compound, case, method, remark, result
clean (2 × 1) Si(001) surface, "band of the Ge-Si stretch of SiH2 bonded to C and Ge (one mode per cell) at the reacting site after the step SiH3CH3(g) → SiH2CH3* + H* (at neighbouring atoms of two dimers in one row (bare Ge and bare Ge)), 2.4 nm² supercell", DFT (PBEsol), "not checked against measurements; the product may have lower forms; rough, from few k-points", "integrated IR absorption intensity per cell, summed over both in-plane polarisations 1.7 km/mol"
amorphous SiO2 with 4.1 OH per nm², "band of the symmetric N-C stretch of CH3 bonded to N (mixed with the rock of CH3 bonded to N; one mode per cell) at the reacting site after the step O-H* + O-Hf(C5H5)(NMe2)2* → (O)2Hf(C5H5)(NMe2)* + HNMe2 (earlier: HfCp(NMe2)3 binds at O-H and loses NMe2 as HNMe2), 1.5 nm² cell", DFT (PBEsol), "not checked against measurements; one small patch, and a learned potential made the glass; the product may have lower forms", I_IR per cell (E ⊥ surface) 32 km/mol
"NH2/NH-terminated β-Si3N4(0001) (6.0 NH2 nm⁻², 6.0 NH nm⁻²)", "band of the bend of NH bonded to two Si (mixed with the Si-N stretch of NH2 bonded to Si; the 3rd highest in wavenumber of 4 such; one mode per cell) at the reacting site after the step N-HfCl3* + NH3 → N-HfCl2(NH2)* + HCl (earlier: HfCl4 binds at N-H and loses Cl as HCl), 1.5 nm² supercell", r²SCAN+rVV10, not checked against measurements; the product may have lower forms, I_IR per cell (E ⊥ surface) 5.0 km/mol
hydroxyl-covered (0001) face of alpha-Al2O3 with 15.3 bridged OH groups/nm², "band of the bend of OH bonded to two Al (mixed with the bend of OH bonded to two Al and Hf; the highest in wavenumber of 4 such; one mode per cell) at the reacting site after the step O-H* + Hf(MeCp)2Me(OMe) → O-Hf(MeCp)2(OMe)* + CH4, 1.4 nm² supercell", r²SCAN+rVV10, not checked against measurements; the product may have lower forms, I_IR per cell (E ⊥ surface) 1.9 km/mol
"HfO2(-111) (monoclinic, hydroxylated, terminal OH 2.3/nm², bridging OH 2.3/nm²)", "band of the skeletal bend at Hf bonded to six O (mixed with the skeletal bend at Mo bonded to five C and O; skeletal bend at Hf bonded to seven O; one mode per cell) at the reacting site after the step Mo(CO)6 → Mo(CO)5* + CO, 1.3 nm² supercell", rev-vdW-DF2, "not checked against measurements; the product may have lower forms; less sure, as it couples to atoms that were held", I_IR per cell (E ⊥ surface) 2.5 km/mol
"AlN(10-10), with one NH2 on each top Al and one H on each top N", "band of the antisymmetric N-H stretch of weakly hydrogen-bonded NH2 bonded to Al and Hf (one mode per cell) at the reacting site after the step N-H* + Hf(NMe2)4 → N-Hf(NMe2)3* + HNMe2, 0.9 nm² cell", DFT (PBEsol), not checked against measurements; the product may have lower forms, I_IR per cell (E ⊥ surface) 2.7 km/mol
otherwise H-covered Ge(110), "band of the wag of SiH2 bonded to Ge and Si (one mode per cell) at the reacting site after the step Si2H6(g) → Si2H5* + H* (at two bonded surface atoms (bare Ge and bare Ge)), 1.4 nm² cell", rev-vdW-DF2, not checked against measurements; the product may have lower forms, I_IR per cell (E ⊥ surface) 69 km/mol
clean AlAs(110), "band of the bend of AsH bonded to three Al (the lower in wavenumber of 2 such; one mode per cell) at the reacting site after the step AsH2C(CH3)3(g) → AsHC(CH3)3* + H* (at two bonded surface atoms (bare Al and bare As)), 1.4 nm² cell", r²SCAN+rVV10, not checked against measurements; the product may have lower forms, I_IR per cell (E ⊥ surface) 0.0 km/mol
hydroxylated hexagonal La2O3(0001) at a coverage of 10.0 OH per nm², "band of the bend of OH bonded to three La (the 3rd highest in wavenumber of 6 such; one mode per cell), 1.2 nm² supercell", DFT (PBEsol), "not checked against measurements; one of several forms of this termination; rough, from few k-points", "integrated IR absorption intensity per cell, summed over both in-plane polarisations 110 km/mol"
"Si0.5Ge0.5(100)-(2×1), with one H on each dimer atom", "band of the Si-H stretch of SiH bonded to three Ge (one mode per cell) at the reacting site before the step Si-H* + SiMe3(NMe2) → Si-SiMe3* + HNMe2, 1.2 nm² cell", rev-vdW-DF2, not checked against measurements; one random arrangement of the alloy, I_IR per cell (E ⊥ surface) 17 km/mol
otherwise H-covered 3C-SiC(001)-2×1, "band of the bend of SiH bonded to two C and Si (the higher in wavenumber of 2 such; one mode per cell) at the reacting site after the step C2H2(g) → C2H2* (at the two atoms of one dimer (bare Si and bare Si)), 1.5 nm² supercell", r²SCAN+rVV10, "not checked against measurements; the product may have lower forms; less sure, as it couples to atoms that were held", I_IR per cell (E ⊥ surface) 0.0 km/mol
hydroxylated (-111)-oriented monoclinic ZrO2 surface with 4.5 × 10¹⁴ bridging OH/cm², "band of the antisymmetric Si-C stretch of CH3 bonded to Si (mixed with the rock of CH3 bonded to Si; one mode per cell) at the reacting site after the step O-H* + SiMe3(NMe2) → O-SiMe3* + HNMe2, 1.3 nm² supercell", r²SCAN+rVV10, not checked against measurements; the product may have lower forms, I_IR per cell (E ⊥ surface) 0.1 km/mol